{"compound": "LiRaCuF6", "space_group": "P312", "method": "r2SCAN shifted to the HSE06 gap", "refractive index at long wavelengths": 1.56, "electronic permittivity": 2.43, "refractive index at 589 nm": 1.59, "birefringence at long wavelengths": 0.010, "birefringence at 589 nm": 0.011, "Abbe number": 26}
{"compound": "BaSr2SnO", "space_group": "P4/mmm", "method": "r2SCAN+rVV10", "energy of formation [eV/atom]": -1.7}
{"compound": "NdSBr", "space_group": "No. 14", "method": "r2SCAN+rVV10", "elastic constant (C11) [GPa]": 60.0, "elastic constant (C12) [GPa]": 38.0, "elastic constant (C13) [GPa]": 27.0, "elastic constant (C22) [GPa]": 107, "elastic constant (C23) [GPa]": 26.4, "elastic constant (C33) [GPa]": 73.9}
{"compound": "Tc₂K₄OCl₁₀", "space_group": "No. 139", "method": "r2SCAN+rVV10", "hole mass (in the ab plane) [m_e]": 7.6, "hole mass (along c) [m_e]": 2.6}
{"compound": "Ni₃Hf₄P₈", "space_group": "No. 115", "method": "r2SCAN", "width of hyperbolic range [eV]": 0.00, "mean interband ε2 from 800 to 2500 nm": 43}
{"compound": "Fe₃Ti₂Zr", "space_group": "No. 123", "method": "r2SCAN", "field gradient Vzz (Zr) [×10²¹ V/m²]": -3.69, "field gradient's asymmetry (Zr)": 0.00, "quadrupole coupling size (Zr) [MHz]": 15.7, "highest NQR line (Zr) [MHz]": 4.72, "field gradient Vzz (Ti) [×10²¹ V/m²]": 0.23, "field gradient's asymmetry (Ti)": 0.00}
{"compound": "Sn₂Ag₅Sr", "space_group": "No. 71", "method": "r2SCAN", "nearest neighbours (Ag–Sn) [Å]": 2.73, "nearest neighbours (Sr–Sn) [Å]": 3.43}
{"compound": "GdNO₅H₂", "space_group": "No. 4", "method": "r2SCAN+rVV10", "mean Bader charge (Gd) [e]": 2.25, "mean Bader charge (N) [e]": 0.91, "mean Bader charge (H) [e]": 0.60, "mean Bader charge (O) [e]": -0.87}
{"compound": "In3UPu2Te6", "space_group": "C2/m", "method": "r2SCAN+rVV10", "largest spin moment within a sphere [μB]": 5.06}
{"compound": "IrK₂Cs₃O₆", "space_group": "No. 12", "method": "r2SCAN", "states at the Fermi level per eV per atom of its element (Ir 5d)": 1.99, "states at the Fermi level per eV per atom of its element (O 2p)": 0.61}
{"compound": "Na3In2GaO6", "space_group": "C2/m", "method": "r2SCAN shifted to the HSE06 gap", "refractive index at long wavelengths": 1.84, "electronic permittivity": 3.37, "refractive index at 589 nm": 1.87, "birefringence at long wavelengths": 0.080, "birefringence at 589 nm": 0.086, "Abbe number": 33}
{"compound": "Y₃SbS₆", "space_group": "No. 36", "method": "r2SCAN shifted to the HSE06 gap", "theoretical onset above band gap [eV]": 0.35, "onset of direct absorption at 10 per μm [eV]": 2.11, "efficiency of an ideal solar cell 0.5 μm thick by direct absorption [%]": 19.4}
{"compound": "ordered Sr₀.₅Ca₀.₅F₂", "space_group": "No. 166", "method": "r2SCAN", "shear modulus [GPa]": 37.6, "Young's modulus [GPa]": 97.6, "Poisson ratio": 0.30, "density [g/cm³]": 3.81, "hydrostatic bulk modulus [GPa]": 81.1, "universal anisotropy index": 0.22}
{"compound": "WDyO₄Cl", "space_group": "No. 12", "method": "r2SCAN", "bulk modulus [GPa]": 80}
{"compound": "CsCeBeSe4", "space_group": "P21/m", "method": "r2SCAN+rVV10", "energy of formation [eV/atom]": -1.4}
{"compound": "Au₆AgSr₂Ge", "space_group": "No. 12", "method": "r2SCAN", "reflectance (450 nm) [%]": 61, "reflectance (550 nm) [%]": 63, "reflectance (633 nm) [%]": 66, "reflectance (650 nm) [%]": 66}
{"compound": "ordered CdTe₀.₇₅Se₀.₂₅", "space_group": "No. 215", "method": "r2SCAN+rVV10", "gap slope with pressure [meV/GPa]": 54.6, "theoretical gap slope with log volume [eV]": -2.47, "theoretical least direct gap slope with log volume [eV]": -2.47, "hydrostatic bulk modulus [GPa]": 45.2}
{"compound": "AgGaSnTe4", "space_group": "I-4", "method": "HSE06", "theoretical least direct gap [eV]": 1.45, "theoretical band gap with spin-orbit coupling [eV]": 0.93, "theoretical least direct gap with spin-orbit coupling [eV]": 1.15}
{"compound": "CuNi₁₄Si", "space_group": "No. 38", "method": "r2SCAN", "net moment [μB/atom]": 0.5}
{"compound": "InPdMg₄", "space_group": "No. 140", "method": "r2SCAN", "resistivity times mean free path along worst axis [×10⁻¹⁶ Ω m²]": 16.4}
{"compound": "In₆AgCa", "space_group": "No. 123", "method": "r2SCAN", "field gradient Vzz (Ca) [×10²¹ V/m²]": 0.89, "field gradient's asymmetry (Ca)": 0.00, "quadrupole coupling size (Ca) [MHz]": 0.874, "highest NQR line (Ca) [MHz]": 0.187, "field gradient Vzz (Ag) [×10²¹ V/m²]": 0.66, "field gradient's asymmetry (Ag)": 0.00}
{"compound": "TaMnRuRh", "space_group": "F-43m", "method": "r2SCAN", "nearest neighbours (Mn–Ru) [Å]": 2.68, "nearest neighbours (Ta–Rh) [Å]": 2.68}
{"compound": "Ir₃Mo₂Mg", "space_group": "No. 123", "method": "r2SCAN", "permittivity at 633 nm (ε1)": 0.69, "permittivity at 633 nm (ε2)": 35}
{"compound": "La₄CSeS₂", "space_group": "No. 10", "method": "r2SCAN+rVV10", "band centre from the Fermi level (filled shells, Se 4p) [eV]": -4.19, "electrons per atom (filled shells, S 3p)": 4.6, "band centre from the Fermi level (filled shells, S 3p) [eV]": -4.15}